Relaxed structures from a DFT study of these cases:
- a Si vacancy with added H near the interface of Si3N4 on Si(001)
- a Si vacancy near the interface of Si3N4 on Si(001)

They can include metastable forms and reference structures, such as a clean host or a free molecule. Learned potentials proposed many of the starting structures, and made any amorphous part.

A periodic cell (H19N72Si162, charge -1), relaxed in r2SCAN:
253
Lattice="11.5491 0 0 0 11.5491 0 0.5542 0.4135 28.1478" pbc="T T T"
N 6.824 3.544 0.026
Si 6.555 8.961 0.022
N 11.369 5.065 0.102
N 6.54 10.648 0.121
H 0.04 6.039 0.275
N 4.004 3.991 0.438
N 4.133 0.251 0.549
Si 9.7 0.461 0.799
Si 9.739 8.473 0.916
Si 9.894 4.561 0.984
Si 2.451 3.502 1.134
Si 5.6 3.815 1.206
Si 2.525 11.545 1.218
Si 2.807 7.72 1.345
Si 5.616 11.421 1.399
Si 5.211 7.834 1.545
Si 9.949 2.358 2.234
Si 2.104 5.663 2.376
Si 9.755 6.382 2.391
Si 5.866 5.802 2.529
Si 9.636 10.177 2.476
Si 5.962 1.918 2.574
Si 2.152 9.644 2.572
Si 2.249 1.822 2.692
Si 5.7 9.677 2.927
Si 8.01 2.128 3.741
Si 0.157 6.014 3.742
Si 0.185 2.113 3.81
Si 7.861 6.012 3.8
Si 0.09 9.841 3.79
Si 3.951 5.738 3.917
Si 7.819 9.804 3.953
Si 4.121 1.898 4.063
Si 3.828 9.7 4.229
Si 0.154 0.178 5.225
Si 7.883 0.218 5.245
Si 7.915 4.027 5.158
Si 0.162 4.053 5.163
Si 0.149 7.879 5.187
Si 4.029 3.881 5.329
Si 3.932 7.664 5.345
Si 7.835 7.845 5.273
Si 3.989 0.082 5.509
Si 9.795 0.112 6.64
Si 2.054 3.959 6.614
Si 5.998 3.958 6.603
Si 9.806 3.973 6.585
Si 5.913 7.773 6.641
Si 9.786 7.79 6.607
Si 2.006 0.134 6.726
Si 5.996 0.118 6.712
Si 2.01 7.78 6.658
Si 2.039 2.071 8.045
Si 5.96 2.066 8.032
Si 9.794 2.05 8.005
Si 2.047 5.857 8.012
Si 5.946 5.853 8.005
Si 9.791 5.865 8.004
Si 2.059 9.695 8.024
Si 5.951 9.687 8.018
Si 9.788 9.698 8.009
Si 4.004 2.043 9.376
Si 7.87 2.025 9.406
Si 11.698 2.039 9.427
Si 7.852 5.83 9.381
Si 11.707 5.834 9.399
Si 3.998 5.86 9.356
Si 7.856 9.649 9.398
Si 4.008 9.68 9.37
Si 11.71 9.652 9.406
Si 4.005 11.614 10.697
Si 7.821 11.603 10.722
Si 11.733 11.604 10.718
Si 7.865 3.939 10.807
Si 4.001 3.963 10.758
Si 11.733 3.955 10.814
Si 4.003 7.748 10.774
Si 7.836 7.714 10.785
Si 11.726 7.72 10.807
Si 9.78 11.579 12.008
Si 9.767 7.68 12.129
Si 2.118 11.578 12.094
Si 5.882 11.56 12.112
Si 5.897 3.908 12.156
Si 2.129 3.953 12.194
Si 9.813 3.969 12.161
Si 2.113 7.712 12.208
Si 5.905 7.694 12.186
Si 9.817 1.949 13.337
Si 2.15 1.954 13.446
Si 9.745 9.657 13.354
Si 5.815 1.939 13.465
Si 5.866 9.632 13.529
Si 2.068 9.677 13.514
Si 5.916 5.772 13.627
Si 9.846 5.843 13.639
Si 2.179 5.814 13.693
Si 7.851 1.913 14.581
Si 11.739 1.919 14.686
Si 11.598 9.633 14.738
Si 7.88 9.639 14.758
Si 3.946 1.888 14.991
Si 7.868 5.751 14.972
Si 3.953 9.585 14.972
Si 11.795 5.907 15.063
Si 4.101 5.732 15.202
Si 7.833 11.638 15.996
Si 11.568 11.584 16.05
Si 7.882 3.647 16.111
Si 11.718 3.754 16.108
Si 7.982 7.766 16.203
Si 0.386 7.957 16.435
Si 3.892 11.474 16.374
Si 4.293 7.773 16.514
Si 4.002 3.666 16.603
Si 9.815 3.116 17.329
N 1.539 8.991 17.283
H 9.742 9.678 17.287
Si 9.676 0.613 17.358
Si 1.743 10.736 17.383
Si 9.871 8.182 17.453
Si 6.023 11.588 17.48
Si 6.265 8.404 17.608
Si 6.173 3.149 17.668
Si 1.815 3.429 17.747
H 1.031 6.903 17.797
N 3.621 7.529 18.114
N 6.281 10.046 18.263
H 2.361 1.234 18.39
N 6.281 1.489 18.497
Si 2.018 7.903 18.623
N 1.675 1.931 18.655
N 9.796 4.054 18.875
N 6.65 4.292 18.939
N 1.292 4.659 18.882
N 6.151 7.342 18.987
H 7.026 10.096 18.971
N 4.085 5.181 19.383
Si 4.568 6.862 19.39
H 6.982 6.993 19.442
Si 9.987 11.162 19.501
Si 8.223 4.093 19.667
Si 11.333 4.397 19.735
Si 9.868 8.732 19.721
N 11.2 9.888 19.715
Si 1.309 10.423 19.692
N 2.401 9.188 19.916
Si 0.759 1.527 20.101
Si 2.44 5.258 20.054
N 1.818 6.856 20.136
Si 6.42 1.725 20.234
Si 5.36 4.338 20.172
N 8.768 10.114 20.164
N 10.664 0.959 20.255
H 10.005 1.729 20.327
N 7.833 2.651 20.632
N 5.101 2.758 20.695
N 0.427 3.075 20.653
N 1.579 11.717 20.849
H 3.905 10.292 20.945
N 9.187 7.8 21.028
H 6.092 8.794 21.006
N 8.368 5.095 21.086
N 4.211 7.294 21.107
Si 2.642 8.017 21.125
N 10.968 5.24 21.255
N 6.011 0.654 21.548
Si 8.297 9.274 21.62
N 2.891 4.708 21.704
N 5.702 5.155 21.671
H 6.495 5.784 21.68
Si 9.559 6.217 21.692
N 6.576 9.314 21.738
N 3.973 10.578 21.927
Si 8.272 3.643 21.998
Si 11.212 3.636 22.032
Si 4.216 5.872 22.149
Si 4.886 1.891 22.163
Si 2.647 11.678 22.221
N 3.162 1.779 22.328
Si 5.681 10.676 22.302
N 9.774 2.891 22.397
H 11.425 8.877 22.388
Si 2.463 3.329 22.718
N 2.284 8.309 22.756
H 10.989 11.661 22.786
N 11.212 8.039 22.918
N 0.802 3.184 23.186
N 8.916 9.595 23.248
N 9.27 6.449 23.437
N 7.947 3.855 23.715
Si 1.092 7.562 23.69
N 5.422 2.101 23.825
Si 9.778 8.129 23.808
N 2.091 11.015 23.765
N 10.865 11.587 23.797
N 8.214 1.015 23.872
Si 9.095 2.487 23.905
N 4.173 6.107 23.879
N 1.346 5.939 24.014
N 6.048 10.9 24.009
Si 2.642 9.383 24.072
H 4.372 7.982 24.169
Si 9.206 11.14 24.178
N 3.084 3.682 24.272
Si 6.576 0.955 24.454
Si 8.355 5.366 24.485
H 0.557 5.474 24.454
N 4.246 8.921 24.545
Si 2.789 5.339 24.704
Si 0.782 11.642 24.746
Si 11.984 2.859 24.801
N 7.013 6.354 24.878
Si 4.417 2.892 25.024
Si 5.443 5.742 24.98
N 10.282 2.588 25.058
N 1.391 8.563 25.091
Si 5.493 9.827 25.235
N 1.269 1.589 25.513
N 10.106 8.452 25.514
N 5.19 4.234 25.752
N 11.93 4.203 25.862
N 8.801 10.884 25.858
N 9.078 4.921 26.021
Si 11.694 9.092 26.149
N 11.902 10.778 26.108
N 6.56 1.06 26.201
Si 10.305 3.793 26.238
N 3.897 1.816 26.287
N 6.969 8.879 26.273
Si 8.821 9.263 26.331
Si 6.744 7.122 26.436
N 2.776 5.422 26.459
N 5.151 6.608 26.548
N 4.705 10.633 26.485
Si 2.279 1.786 26.922
H 3.946 10.122 26.915
Si 7.981 0.419 27.037
Si 5 0.693 26.968
Si 4.407 5.141 27.045
Si 1.39 4.651 27.14
H 10.298 3.294 27.614
Si 8.543 5.103 27.686
N 7.747 6.604 27.693
Si 11.991 11.1 27.79
N 9.016 1.352 27.917
N 2.026 3.249 27.918
N 11.617 9.261 27.948
N 8.845 9.014 28.038
N 2.019 11.938 27.971
H 7.728 2.993 28.126
H 8.354 7.327 28.069
H 2.97 8.29 28.062

A periodic cell (H19N72Si162, charge -1), relaxed in r2SCAN:
253
Lattice="11.5491 0 0 0 11.5491 0 0.5542 0.4135 28.1478" pbc="T T T"
N 6.841 3.536 0.028
Si 6.567 8.952 0.02
N 11.387 5.05 0.094
N 6.554 10.639 0.119
H 0.064 6.023 0.269
N 4.02 3.982 0.439
N 4.147 0.235 0.55
Si 9.715 0.455 0.791
Si 9.751 8.466 0.916
Si 9.913 4.554 0.983
Si 2.466 3.49 1.131
Si 5.616 3.809 1.207
Si 2.538 11.534 1.218
Si 2.818 7.718 1.343
Si 5.631 11.413 1.399
Si 5.222 7.83 1.544
Si 9.962 2.354 2.229
Si 2.117 5.661 2.371
Si 9.771 6.381 2.384
Si 5.879 5.799 2.528
Si 9.649 10.175 2.472
Si 5.974 1.913 2.573
Si 2.164 9.639 2.577
Si 2.26 1.815 2.69
Si 5.714 9.672 2.929
Si 8.023 2.13 3.737
Si 0.171 6.018 3.738
Si 0.196 2.115 3.807
Si 7.876 6.017 3.795
Si 0.101 9.844 3.791
Si 3.962 5.743 3.913
Si 7.832 9.808 3.954
Si 4.131 1.901 4.06
Si 3.842 9.702 4.232
Si 0.163 0.184 5.223
Si 7.893 0.226 5.244
Si 7.928 4.034 5.151
Si 0.172 4.058 5.157
Si 0.159 7.882 5.187
Si 4.038 3.888 5.323
Si 3.944 7.666 5.349
Si 7.847 7.848 5.274
Si 3.998 0.089 5.507
Si 9.804 0.122 6.639
Si 2.062 3.97 6.608
Si 6.008 3.973 6.591
Si 9.817 3.982 6.581
Si 5.925 7.779 6.646
Si 9.797 7.797 6.609
Si 2.014 0.147 6.722
Si 6.004 0.135 6.709
Si 2.019 7.788 6.66
Si 2.043 2.086 8.039
Si 5.964 2.09 8.024
Si 9.803 2.063 8.003
Si 2.055 5.864 8.013
Si 5.959 5.854 8.011
Si 9.803 5.871 8.005
Si 2.064 9.71 8.02
Si 5.957 9.704 8.012
Si 9.797 9.71 8.006
Si 4.008 2.071 9.37
Si 7.872 2.052 9.395
Si 11.706 2.056 9.426
Si 7.869 5.835 9.389
Si 11.716 5.844 9.404
Si 4.005 5.869 9.358
Si 4.013 9.703 9.363
Si 7.861 9.67 9.39
Si 11.717 9.673 9.406
Si 4.006 11.645 10.684
Si 7.82 11.635 10.703
Si 11.736 11.627 10.721
Si 7.884 3.944 10.827
Si 3.991 3.978 10.775
Si 11.735 3.965 10.825
Si 7.846 7.735 10.772
Si 11.736 7.738 10.8
Si 4.008 7.768 10.757
Si 9.768 11.621 11.992
Si 9.774 7.73 12.113
Si 2.131 11.607 12.091
Si 5.884 11.579 12.094
Si 5.899 3.913 12.155
Si 2.113 3.962 12.227
Si 9.835 3.967 12.2
Si 2.127 7.747 12.195
Si 5.909 7.698 12.164
Si 9.8 9.713 13.329
Si 9.843 1.94 13.399
Si 5.823 1.942 13.466
Si 2.13 1.958 13.487
Si 5.904 9.639 13.495
Si 2.061 9.708 13.498
Si 5.897 5.78 13.615
Si 9.828 5.897 13.611
Si 2.162 5.862 13.693
Si 7.851 1.942 14.596
Si 7.92 9.674 14.72
Si 11.618 10.159 14.695
Si 11.75 1.959 14.798
Si 7.849 5.783 14.947
Si 3.991 9.564 14.925
Si 3.953 1.871 14.989
Si 11.757 6.098 15.032
Si 4.081 5.678 15.203
Si 11.642 3.943 16.03
Si 7.88 11.653 15.991
Si 7.839 3.697 16.107
Si 11.711 8.328 16.104
Si 7.956 7.801 16.166
Si 3.954 11.441 16.346
Si 4.297 7.688 16.523
H 2.378 8.719 16.481
Si 3.951 3.601 16.64
Si 11.864 0.749 16.828
N 1.582 8.954 17.093
Si 9.779 3.216 17.316
H 9.493 9.805 17.347
Si 9.811 8.328 17.417
Si 1.87 10.752 17.41
Si 9.607 0.734 17.452
Si 6.065 11.579 17.477
Si 6.243 8.397 17.6
Si 6.161 3.142 17.676
Si 1.645 3.367 17.673
N 3.514 7.448 18.102
H 0.642 7.138 18.226
N 0.971 1.817 18.268
N 6.263 10.032 18.268
N 6.3 1.477 18.498
Si 1.908 7.758 18.729
N 9.812 4.099 18.88
N 6.674 4.275 18.948
N 1.341 4.588 18.891
N 6.105 7.314 18.95
H 6.983 10.058 19.003
N 4.121 5.131 19.393
Si 4.529 6.825 19.378
H 6.924 7.003 19.454
Si 9.907 11.185 19.535
N 11.174 9.929 19.625
Si 8.246 4.089 19.676
Si 11.357 4.371 19.737
Si 9.865 8.739 19.705
Si 1.308 10.402 19.651
N 2.255 9.066 19.936
Si 0.606 1.488 19.988
Si 2.495 5.144 20.076
Si 6.446 1.704 20.236
Si 5.401 4.311 20.186
N 1.894 6.718 20.234
N 8.744 10.079 20.182
N 10.572 0.899 20.421
H 9.914 1.66 20.571
N 7.856 2.639 20.641
N 0.45 3.026 20.636
N 5.128 2.731 20.702
N 1.598 11.747 20.727
H 3.959 10.306 20.869
N 9.22 7.776 21.015
N 8.393 5.083 21.098
N 4.258 7.276 21.116
H 6.041 8.658 21.138
Si 2.66 7.94 21.161
N 11.001 5.201 21.263
N 6.031 0.619 21.543
Si 8.294 9.229 21.63
N 2.955 4.627 21.72
N 5.744 5.128 21.683
H 6.529 5.766 21.683
Si 9.597 6.193 21.693
N 6.572 9.265 21.763
N 3.967 10.548 21.863
Si 8.293 3.632 22.008
Si 11.248 3.596 22.026
Si 4.906 1.859 22.164
Si 4.252 5.834 22.154
Si 2.635 11.657 22.15
N 3.184 1.734 22.326
Si 5.677 10.643 22.292
N 9.796 2.883 22.406
H 11.456 8.862 22.41
Si 2.494 3.275 22.735
N 2.31 8.264 22.776
H 10.978 11.675 22.774
N 11.233 8.015 22.922
N 0.828 3.142 23.185
N 8.928 9.566 23.25
N 9.295 6.429 23.438
N 7.966 3.835 23.724
Si 1.109 7.529 23.703
N 2.08 10.982 23.707
N 5.442 2.086 23.822
Si 9.797 8.107 23.811
N 10.872 11.573 23.786
N 8.227 0.994 23.865
Si 9.113 2.464 23.909
N 4.195 6.076 23.88
N 1.366 5.904 24.011
N 6.042 10.887 24.001
Si 2.647 9.363 24.069
H 4.377 7.965 24.17
Si 9.219 11.118 24.173
N 3.101 3.647 24.288
Si 6.589 0.935 24.447
H 0.579 5.432 24.448
Si 8.378 5.347 24.487
N 4.256 8.91 24.534
Si 2.81 5.308 24.703
Si 0.796 11.619 24.723
Si 12.001 2.83 24.802
N 7.035 6.336 24.878
Si 4.443 2.869 25.031
Si 5.466 5.719 24.981
N 10.298 2.562 25.064
N 1.405 8.539 25.097
Si 5.503 9.81 25.232
N 1.293 1.56 25.503
N 10.121 8.435 25.516
N 5.212 4.214 25.758
N 11.949 4.178 25.859
N 8.817 10.868 25.854
N 9.1 4.905 26.023
N 11.926 10.759 26.093
N 6.574 1.037 26.195
Si 10.324 3.772 26.24
Si 11.707 9.076 26.15
N 3.918 1.792 26.288
N 6.983 8.865 26.269
Si 8.834 9.248 26.33
Si 6.762 7.108 26.434
N 2.794 5.406 26.456
N 5.169 6.591 26.544
N 4.718 10.61 26.488
Si 2.298 1.765 26.916
H 3.963 10.097 26.922
Si 7.996 0.405 27.033
Si 5.018 0.669 26.971
Si 4.424 5.126 27.045
Si 1.408 4.632 27.136
H 10.319 3.28 27.618
Si 8.563 5.092 27.686
N 7.766 6.592 27.69
Si 12.006 11.09 27.778
N 9.029 1.343 27.909
N 2.045 3.231 27.911
N 11.627 9.255 27.945
N 8.857 9.004 28.037
N 2.034 11.921 27.967
H 7.743 2.984 28.128
H 8.369 7.317 28.07
H 2.982 8.294 28.06

A periodic cell (H19N72Si162, charge -1), relaxed in r2SCAN:
253
Lattice="11.5491 0 0 0 11.5491 0 0.5542 0.4135 28.1478" pbc="T T T"
N 6.822 3.543 0.023
Si 6.552 8.961 0.026
N 11.369 5.067 0.097
N 6.535 10.647 0.118
H 0.046 6.038 0.282
N 4.004 3.989 0.433
N 4.129 0.247 0.544
Si 9.697 0.461 0.799
Si 9.737 8.47 0.918
Si 9.895 4.563 0.984
Si 2.451 3.503 1.135
Si 5.6 3.815 1.205
Si 2.521 11.543 1.216
Si 2.808 7.72 1.346
Si 5.612 11.422 1.398
Si 5.211 7.832 1.549
Si 9.95 2.358 2.234
Si 2.107 5.664 2.377
Si 9.758 6.382 2.392
Si 5.869 5.8 2.53
Si 9.638 10.177 2.475
Si 5.962 1.918 2.573
Si 2.152 9.644 2.573
Si 2.25 1.821 2.691
Si 5.702 9.679 2.928
Si 8.011 2.127 3.741
Si 0.161 6.014 3.744
Si 0.187 2.114 3.811
Si 7.864 6.012 3.801
Si 0.092 9.842 3.792
Si 3.954 5.738 3.918
Si 7.822 9.805 3.953
Si 4.122 1.897 4.063
Si 3.83 9.701 4.23
Si 0.159 0.178 5.227
Si 7.888 0.219 5.247
Si 7.92 4.027 5.159
Si 0.167 4.053 5.165
Si 0.154 7.88 5.188
Si 4.034 3.881 5.33
Si 3.937 7.664 5.346
Si 7.84 7.845 5.273
Si 3.994 0.082 5.51
Si 9.801 0.112 6.643
Si 2.06 3.959 6.616
Si 6.004 3.958 6.604
Si 9.812 3.974 6.588
Si 5.918 7.774 6.641
Si 9.792 7.79 6.608
Si 2.011 0.135 6.728
Si 6.002 0.119 6.713
Si 2.017 7.78 6.659
Si 2.047 2.071 8.047
Si 5.969 2.066 8.034
Si 9.803 2.051 8.008
Si 2.055 5.858 8.015
Si 5.954 5.854 8.007
Si 9.799 5.866 8.006
Si 2.068 9.696 8.026
Si 5.958 9.688 8.019
Si 9.796 9.698 8.011
Si 4.013 2.044 9.379
Si 7.879 2.027 9.409
Si 11.707 2.04 9.43
Si 7.86 5.832 9.384
Si 11.716 5.835 9.402
Si 4.007 5.861 9.359
Si 7.863 9.648 9.399
Si 4.016 9.681 9.372
Si 11.719 9.652 9.409
Si 4.016 11.615 10.699
Si 7.831 11.602 10.722
Si 11.745 11.604 10.72
Si 7.875 3.941 10.81
Si 4.011 3.964 10.762
Si 11.744 3.956 10.818
Si 4.014 7.749 10.777
Si 7.845 7.714 10.791
Si 11.738 7.721 10.811
Si 9.791 11.578 12.007
Si 9.779 7.681 12.131
Si 2.13 11.582 12.097
Si 5.895 11.56 12.114
Si 5.909 3.909 12.161
Si 2.14 3.954 12.2
Si 9.824 3.973 12.163
Si 2.127 7.713 12.213
Si 5.913 7.692 12.194
Si 9.826 1.949 13.332
Si 9.763 9.658 13.357
Si 5.826 1.937 13.467
Si 2.161 1.956 13.452
Si 5.879 9.634 13.533
Si 2.088 9.68 13.516
Si 5.92 5.768 13.638
Si 9.864 5.847 13.644
Si 2.192 5.816 13.7
Si 7.864 1.913 14.581
Si 11.743 1.935 14.683
Si 11.62 9.656 14.74
Si 7.898 9.64 14.76
Si 3.961 1.892 14.995
Si 7.881 5.749 14.969
Si 3.97 9.596 14.981
Si 11.813 5.924 15.072
Si 4.106 5.711 15.221
Si 7.85 11.638 16
Si 7.895 3.648 16.111
Si 11.745 3.766 16.105
Si 11.589 11.602 16.053
Si 8.007 7.763 16.202
Si 0.433 8.001 16.441
Si 3.906 11.489 16.384
Si 4.323 7.771 16.501
Si 3.981 3.635 16.637
Si 9.836 3.128 17.318
N 1.558 9.06 17.312
H 9.755 9.674 17.306
Si 9.696 0.63 17.351
Si 9.902 8.175 17.443
Si 1.779 10.867 17.414
Si 6.036 11.589 17.476
Si 6.289 8.403 17.606
Si 6.179 3.148 17.657
H 1.101 6.919 17.747
Si 1.771 3.273 17.782
N 3.66 7.557 18.113
N 6.291 10.045 18.26
N 6.302 1.488 18.494
N 1.484 1.773 18.528
Si 2.056 7.926 18.597
N 9.813 4.06 18.871
N 6.669 4.292 18.934
N 1.317 4.618 18.875
N 6.176 7.353 18.999
H 7.039 10.095 18.966
N 4.107 5.194 19.374
Si 4.59 6.872 19.389
H 7.007 6.964 19.419
Si 9.965 11.16 19.491
Si 1.302 10.369 19.608
Si 8.242 4.091 19.658
Si 11.352 4.394 19.73
Si 9.864 8.718 19.709
N 11.194 9.886 19.73
N 2.432 9.203 19.936
Si 0.674 1.566 19.966
Si 2.453 5.256 20.015
N 1.828 6.861 20.104
N 8.759 10.096 20.147
Si 6.435 1.728 20.22
Si 5.379 4.345 20.159
N 10.619 0.919 20.335
H 9.951 1.672 20.484
N 7.848 2.648 20.63
N 5.119 2.766 20.688
N 0.409 3.063 20.659
N 9.194 7.797 21.03
H 6.109 8.812 20.976
H 3.872 10.258 20.957
N 1.422 11.659 20.974
N 8.377 5.093 21.082
N 4.215 7.294 21.109
Si 2.643 8.003 21.12
N 10.979 5.241 21.258
N 6.023 0.657 21.541
H 0.57 11.395 21.477
Si 8.302 9.268 21.614
N 2.893 4.706 21.683
N 5.712 5.155 21.667
H 6.495 5.796 21.679
Si 9.566 6.213 21.69
N 6.58 9.312 21.731
N 3.983 10.587 21.923
Si 8.271 3.645 21.995
Si 11.21 3.638 22.032
Si 4.906 1.9 22.149
Si 4.219 5.865 22.137
N 3.17 1.774 22.29
Si 5.699 10.679 22.291
Si 2.699 11.679 22.288
N 9.771 2.892 22.407
H 11.415 8.859 22.372
Si 2.459 3.332 22.694
H 10.873 0.4 22.843
N 2.279 8.312 22.752
N 11.208 8.033 22.921
N 0.803 3.172 23.182
N 8.916 9.594 23.248
N 9.268 6.446 23.437
N 7.939 3.859 23.714
Si 1.09 7.556 23.686
N 5.418 2.094 23.819
Si 9.773 8.124 23.807
N 2.096 11.015 23.787
N 10.855 11.613 23.807
N 8.213 1.018 23.873
Si 9.085 2.498 23.914
N 4.172 6.101 23.869
N 1.347 5.933 24.006
N 6.051 10.897 24.003
H 4.381 7.983 24.148
Si 2.64 9.367 24.084
Si 9.195 11.136 24.184
N 3.086 3.673 24.251
Si 6.574 0.953 24.452
Si 8.351 5.368 24.484
H 0.558 5.473 24.452
N 4.248 8.915 24.54
Si 2.791 5.331 24.693
Si 11.982 2.865 24.801
Si 0.773 11.652 24.756
N 7.01 6.357 24.876
Si 4.415 2.89 25.017
Si 5.44 5.741 24.973
N 10.279 2.597 25.058
N 1.388 8.556 25.091
Si 5.496 9.823 25.232
N 1.265 1.594 25.516
N 10.101 8.449 25.512
N 5.188 4.232 25.743
N 11.93 4.21 25.859
N 8.793 10.878 25.859
N 9.074 4.925 26.021
N 11.89 10.772 26.101
N 6.556 1.058 26.198
Si 10.305 3.8 26.239
Si 11.688 9.086 26.15
N 3.893 1.815 26.281
N 6.965 8.877 26.271
Si 8.815 9.257 26.333
N 2.777 5.413 26.447
Si 6.738 7.12 26.435
N 5.145 6.604 26.542
N 4.699 10.633 26.473
Si 2.278 1.787 26.925
H 3.955 10.113 26.919
Si 7.976 0.418 27.038
Si 4.996 0.691 26.965
Si 4.406 5.136 27.039
Si 1.391 4.653 27.138
H 10.301 3.297 27.614
Si 8.541 5.105 27.687
N 7.74 6.603 27.692
Si 11.985 11.098 27.788
N 9.014 1.351 27.912
N 2.024 3.249 27.917
N 11.614 9.259 27.945
N 8.842 9.012 28.039
N 2.015 11.935 27.965
H 7.728 2.993 28.125
H 8.344 7.326 28.074
H 2.974 8.29 28.061
